According to r2SCAN on r2SCAN+rVV10 geometries, a Pca2_1 HfO2 (001) slab in vacuum (6 cation layers) (polar axis along c, 1×2 supercell (52 Å²) with 2 OH⁻ adsorbed on the positive surface and 2 H⁺ on the negative surface, 1 Ba substituting for Hf and 1 oxygen vacancy, dopants in the outermost cation layer of the positive polar surface) (remark: the same calculation in r2SCAN+rVV10 missed its lab check; the doped film is only metastable with the dopants in the middle; includes a lasting rearrangement of the host with the dopants in the middle) has a segregation energy from the film's middle (negative if favorable) of -2.461 eV per Ba.